First-principles data

bare alpha-Al2O3 (0001), surface Al atom (bonded to 5 O; 0.7 Å below the adsorbate-free surface's top heavy atom) beside intact adsorbed SnCl4, coverage 0.73 per nm²; r2SCAN ΔSCF on r2SCAN+rVV10 geometries (remark: its lab check passed, but had no case like this; partly dissociated, with a bond stretched by over 18%; at best metastable, as a reacted form is lower); XPS chemical shift of Al 2p3/2 from the substrate component: -0.18 eV; ΔBE_initial(Al 2p3/2) vs. substrate peak: -0.26 eV; final-state relaxation term in BE(Al 2p3/2) − BE(substrate Al 2p3/2): 0.08 eV
am-SiO2 with a surface OH concentration of 4.1 per nm², Cl atom (in a molecule with no bond to the surface; bonded to W; one of 6 alike) of intact adsorbed WCl6, coverage 0.69 per nm²; HSE06 ΔSCF on r2SCAN+rVV10 geometries (remark: its lab check passed, but had no case like this; one small patch, and a learned potential made the glass; the surface is metastable, as it has a lower form; less sure, as electrons probably drifted into a level that the hole pulls down); BE(Cl 2p3/2) relative to E_vac of the surface prior to adsorption (single-line experimental calibration): 205.34 eV
the aqueous cleavage of the Al-As bond of AlCl2(H2O)-AsH2 (a cluster model of AlAs) by HF, 3 further explicit waters, etchant at 1 mol/L, direct path with no adduct; r2SCAN-D4/SMD//B3LYP-D4 (remark: this method missed its lab check; the metal has fewer neighbors than in many solids, so may react far more easily than its film; the metal may hold too few waters; ωB97M-V's barriers on metals are below measured ones); overall free-energy barrier ΔG‡ (25 °C, largest climb from the reactants or any earlier minimum): 66.5 kJ mol⁻¹; common logarithm of the transition-state theory (TST) rate per bond per second in 1 molar etchant at 25 °C: 1.2
monoclinic HfO2 (P21/c), Lu on Hf's site next to Y on Hf's site, in its lowest form at each charge; DFT-HSE06 (remark: the pair may not be bound; its two charges lie on unlike sites or axes; not checked against measurements); (2-/0) charge transition level above the VBM: 1.13 eV; linear pressure coefficient of ε(0/-2) − E_VBM: 5 meV/GPa; d(EC − ET)/dp, 0/-2 level: -5 meV/GPa
pristine Ru(0001) surface, reaction Ru(EtCp)2 → Ru(EtCp)* + EtCp* (dissociative adsorption), 1.01 nm² cell; r2SCAN+rVV10 (remark: crowded by its periodic images; the saddle covers only a later part of the step); ΔZPE of the activation barrier (from an intermediate): -0.03 eV; ZPE correction to the transition state energy, referenced to the separated reactants: -0.14 eV
IrAl (Pm-3m), Mo migration by the vacancy mechanism, on Ir's site, paired with a vacancy of Ir; PBEsol on r2SCAN geometries (remark: not checked against measurements; a structure wasn't relaxed in its final electronic state; an upper bound; activation energies built on it missed their lab check); 3D migration barrier: 4.82 eV; highest saddle-point energy for solute jumps, relative to the most stable solute–vacancy pair: 4.58 eV
cubic trimolybdenum silicide (Pm-3n), Cr3Si-type structure, in tension along [110], other stresses relaxed; DFT-PBEsol; tensile stress (true) at 15% extension: 29.1 GPa; tensile stress (true) at 17.5% extension: 30.5 GPa
Si-rich hydrogenated amorphous silicon nitride (a-SiN:H, 13 at.% H, Si52N56H16 supercell), reaction Si-Si + H2 → Si-H + H-Si of one molecule with one Si-Si bond, mean over 3 typical bonds; rev-vdW-DF2 on r2SCAN+rVV10 geometries (remark: the same calculation in r2SCAN+rVV10 missed its lab check on reaction energies; the glass is a bond-switching model); overall reaction energy from the free gas molecule and guest-free glass to the product (negative if downhill): 0.36 eV
parallel bilayer of CdI2-type ZnBr2 on GaSe in AbbA BcA stacking, sites lettered from the bottom, anions in capitals, strained to a common lattice; r2SCAN+rVV10 (remark: not checked against measurements); van der Waals gap (distance between facing atomic planes): 3.321 Å; ΔV (top vacuum − bottom vacuum): 69.1 mV; interlayer breathing mode frequency in the rigid-layer approximation: 26.2 cm^-1; 2D electron density lost by the bottom layer to the top layer: -1.63 ×10¹² cm⁻²
hydroxylated (-111) surface of monoclinic ZrO2 with 4.5 bridging OH groups per nm², surface Zr atom (bonded to 6 O, and to O of the adsorbate; 1.3 Å below the adsorbate-free surface's top heavy atom) beside reacted SOCl2 (split into OS (on O and Zr), HCl (with H from the slab, on Zr) and Cl (on Zr)), coverage 0.75 per nm²; PBEsol ΔSCF on r2SCAN+rVV10 geometries (remark: its lab check passed, but had no case like this; its calibration, in a metal, may not carry over; other products may be lower; less sure for a transition metal in a compound); BE(Zr 3d5/2) relative to E_vac of the surface prior to adsorption (single-line experimental calibration): 186.11 eV
a Si vacancy near the interface of SiO2 on Si0.75Ge0.25(110) strained to Si, 8.7 Å into the Si0.75Ge0.25 from interface 1, at a site bonded to 3 Ge + 1 Si; DFT-HSE06 (remark: one site in one model; this method missed its lab check); isotropic Si-29 hyperfine coupling constant of the atom with the largest spin density, charge state -1: -426.0 MHz
adsorbate-free Co(0001), Cl atom (bonded to B, and to Co of the surface; one of 3 alike) of intact adsorbed BCl3, coverage 1.19 per nm²; r2SCAN ΔSCF on r2SCAN+rVV10 geometries (remark: not checked against measurements; at best metastable, as a reacted form is lower); BE(Cl 2p3/2) + Φ(adsorbate-free surface) − BE(Cl 2p3/2, Cl bonded to B in BCl3 gas): -2.86 eV; Cl 2p3/2 BE shift, initial-state part (adsorbate-free surface WF added, reference: Cl bonded to B in gas-phase BCl3): 0.39 eV; electronic relaxation part of the work-function-corrected chlorine 2p3/2 XPS shift vs. Cl attached to B in BCl3 vapour (Φ of the adsorbate-free surface added): -3.25 eV
hexagonal rhenium (P63/mmc), cleavage fracture on (10-11) planes, cut between atomic planes 1.75 Å apart, reconstructed in a cell of 5.24 × 5.51 Å at 105°; DFT-r2SCAN (remark: not checked against measurements; in r2SCAN the structure is unstable, or nearly so, even before it's strained); ideal work of separation to form two relaxed surfaces in the most favorable configuration found with r2SCAN: 7.02 J m⁻²
GaAs(110) + 11.8 F/nm² (adsorbed on the bare surface), removal of one surface atom as GaF(g), 1.35 nm² cell; r2SCAN+rVV10 (remark: not checked against measurements; a rebuilt layer, which a real surface needn't reach; an upper bound); removal energy of the most easily removed site found, with surface species providing any ligands: 3.79 eV
cubic ordered Ga0.75Al0.25P (P-43m), Gd_Ga, an ordered alloy; DD-RSH-CAM; shortest Gd–P separation, defect charge 0: 2.64 Å; off-center displacement of Gd (charge state 0): 0.05 Å
gas-phase insertion Pt(CH3)3Cp + SiHCl → Pt(SiHClCH3)(CH3)2Cp; ωB97X-D3(BJ); interatomic distance of the former Pt–C bond in the product: 3.44 Å; MBO of the broken Pt–C bond in the product: 0.00; d(Pt–Si) of the new bond in the product: 2.27 Å; Pt-Si Mayer BO (bond formed, product): 0.91; d(Si–C) of the new bond in the product: 1.86 Å; Si-C Mayer BO (bond formed, product): 1.13
Zn2SnO4 (P4122) with a 6.25% Ce fraction on the Sn sublattice (7.7×10²⁰ cm⁻³), periodic array of neutral dopants, at the undoped r2SCAN lattice, no spin-orbit coupling; LAK on r2SCAN geometries (remark: not checked against measurements); dopant-induced VB edge shift (host-core reference): 0.002 eV; VBM spectral weight: 98 %; cerium character of the valence band edge: 0.6 %; change in CBM energy due to doping, with the host atom cores as reference: 0.100 eV; CBM spectral weight: 94 %; cerium character of the conduction band edge: 0.8 %
α-quartz germanium(IV) oxide, (Hf_Ge–F_O) defect complex, in its lowest form at each charge; DFT-HSE06 (remark: not checked against measurements); formation energy change ΔE_form at the VBM for defect charge +1 and a -1.5% hydrostatic change in cell volume: 46 meV; formation energy change ΔE_form at the VBM for defect charge +1 and a +1.5% hydrostatic change in cell volume: -48 meV; change in defect formation energy at -2% biaxial strain in the (001) plane for charge state +1, with the Fermi level at the VBM: 82 meV; change in defect formation energy at +2% biaxial strain in the (001) plane for charge state +1, with the Fermi level at the VBM: -72 meV; change in defect formation energy at -1% strain under uniaxial stress along [100] for charge state +1, most favorable orientation, Fermi level at the VBM: -35 meV; change in defect formation energy at +1% strain under uniaxial stress along [100] for charge state +1, most favorable orientation, Fermi level at the VBM: -40 meV
N-on-O substitutional defect near the amorphous HfO2/amorphous SiO2 heterointerface, 1.3 Å into the amorphous HfO2 from interface 1, at a site bonded to 3 Hf; DFT-HSE06 (remark: one site in one model; shallow levels aren't counted; includes a wider rearrangement of the stack; a more oxidized form may be more stable); most stable defect charge state with the Fermi energy at the amorphous HfO2 valence-band edge: 5 e; stable charge state at the CBM of amorphous HfO2: -1 e
AlAs (F-43m), Zn on Al's site at the As core of the 30° Shockley partial, Burgers vector 1/6⟨112⟩, line along ⟨110⟩, glide plane (111), core structure: glide set, with its core atoms paired along the line, one defect per 16.1 Å of line; HSE06 on r2SCAN geometries (remark: the same calculation in r2SCAN missed its lab check in Si; includes the potential of a charged line, which depends on the cell); binding energy to the dislocation in charge state -1 (positive = attractive): 0.41 eV
wurtzite aluminium nitride, (S_N–Li_Al) defect complex, charge 0, spin 1/2, about Cs symmetry, nucleus: Al with 4 N at 1.87 to 1.90 Å, 1.9 Å from the atom with the most spin, mean of 2 alike; DD-PBE0 on HSE06 geometries; aluminum-27 nuclear quadrupole coupling eQV_zz/h: 5.51 MHz; local spin population from Voronoi analysis: -0.002 electrons
the aqueous cleavage of the Sc-N bond of ScF2(H2O)-NHSc(OH)2(H2O) (a cluster model of ScN) by HF, 3 further explicit waters, etchant at 1 mol/L, a path on which the metal first binds the new group; PBE0-D3(BJ)/SMD//B3LYP-D4 (remark: this method missed its lab check; the change with temperature is unreliable; the metal has fewer neighbors than in many solids, so may react far more easily than its film; the metal may hold too few waters; ωB97M-V's barriers on metals are below measured ones; forms with a further bridge, which can be much lower, were left out); common logarithm of the transition-state theory (TST) rate per bond per second in 1 molar etchant at 80 °C: 6.1
ligand redistribution SiH2I2(g) + BCl3(g) → SiHClI2(g) + BHCl2(g); PBE0-D3(BJ)//ωB97X-D3(BJ) (remark: not checked against measurements); H(products) − H(reactants) at 298 K: -12.8 kJ mol⁻¹
cubic wolfram (Im-3m), (V_W–Mn_W) defect complex, in the lowest form on its migration path; DFT-r2SCAN; site-projected magnetic moment at the solute, μ_solute: 3.2 μ_B; difference in total spin moment between the defective and perfect supercells, M(defect) − M(perfect): 2.8 μ_B
single oxygen vacancy with an added NH unit near the amorphous HfO2/amorphous In2O3 heterointerface, 0.6 Å into the amorphous In2O3 from interface 1; DFT-r2SCAN (remark: one site in one model; the passivant doesn't stay bonded at the defect; this method missed its lab check); relaxed O-H bond length, charge +6: 0.968 Å; harmonic wavenumber of the O-H stretching vibration for charge state +6: 3715 cm^-1; O-H stretch wavenumber with anharmonic correction, charge +6: 3536 cm^-1; harmonic ν̃(O–D) for defect charge +6: 2705 cm^-1; ν_anh(O-D), charge +6: 2609 cm^-1
ordered Hf0.5Zr0.5O2 (Pc), Ta_Hf, net spin 1 μB at charge 0 and 2 μB at charge -1; DD-r2SCAN; (-/0) charge transition level above the VBM: 5.42 eV; (-/0) charge transition level below the CBM: 0.92 eV
a-InGaZnO (In:Ga:Zn = 2:1:3), Ga atom (bonded to 4 O; 3.79 Å from the defect) at interstitial H (charge -1; as H on metal; nearest metals In at 1.9 Å, In at 2.0 Å, In at 3.0 Å, Zn at 3.5 Å and Zn at 3.6 Å); DFT-r2SCAN (remark: not checked against measurements; a learned potential made the glass; usually not the lowest form at this charge; includes a lasting rearrangement of the glass; without the cell's charged background, about 0.2 eV higher per unit of positive charge; with the core hole its sign may differ); Ga 1s binding energy shift without final-state effects, relative to the Ga average in the defect-free film: -0.53 eV; initial-state Ga 1s core-level shift (CLS) from the same atom's binding energy in the pristine structure: -0.01 eV
bare Si0.5Ge0.5(100), with buckled dimers (p(2×2)), O atom (bonded to 2 Si of the surface; one of 3 alike) of reacted O3 (split into 3 × O (on Si)), coverage 0.82 per nm²; r2SCAN+rVV10 (remark: one random arrangement of the alloy; other products may be lower); length of the shortest bond from oxygen to surface silicon: 1.62 Å; maximum bond length r_max(O–Si_surf): 1.64 Å; vertical distance above the highest heavy atom of the adsorbate-free surface: -3.3 Å
an extra He atom in amorphous MoN, in one cell, at the highest saddle of the easiest endless path, with nearby atoms Mo 1.83, N 1.84, N 1.96, N 1.99, Mo 2.27 Å away, without zero-point energy; PBEsol on rescaled r2SCAN geometries (remark: not checked against measurements; a lower path may have been missed; for H in metallic glasses such barriers are mostly above the measured ones; a learned potential made the glass); solution energy plus diffusion barrier per atom, from He gas: 3.59 eV; Ea for diffusion: 2.59 eV
substitutional K on the Ta site in amorphous Ta40W35Si25, mean over sites; DFT-r2SCAN (remark: not checked against measurements; a learned potential made the glass; only 2 sites gave a value); energy of substitution with K and Ta chemical potentials taken from the bulk elements: 5.94 eV
cubic zirconium(III) nitride (Fm-3m), solute Os atoms, rich limits set by the pure elements or spontaneous vacancies, ignoring other compounds; PBEsol on r2SCAN geometries (remark: the same calculation in r2SCAN missed its lab check); Zr-rich equilibrium activation enthalpy of diffusion via V_N, with its most stable site as the zero of energy: 3.13 eV; activation energy for N-vacancy-mediated diffusion at equilibrium under N-rich conditions, referenced to the most stable site: 11.39 eV
a-In-Ga-O (cation ratio In:Ga = 2:1), O atom (neighbours Ga at 1.97 Å (which has 4 O), Ga at 2.10 Å (5 O), In at 2.12 Å (6 O), In at 2.23 Å (7 O); 1.89 Å from the defect) at an O vacancy (charge +2; the missing O was bonded to 2 In and 1 Ga; nearest metals Ga at 2.0 Å, In at 2.3 Å, In at 2.5 Å, Ga at 2.7 Å and In at 3.0 Å), 1 eV broadening, energy scale calibrated to ZnO's measured peak; LAK with a full core hole on r2SCAN geometries (remark: not checked against measurements; a learned potential made the glass); O K-edge XAS peak cross-section (1st of 2 peaks): 1.27 Mb; O K-edge XANES peak height (absolute cross section, 2nd of 2 peaks): 0.64 Mb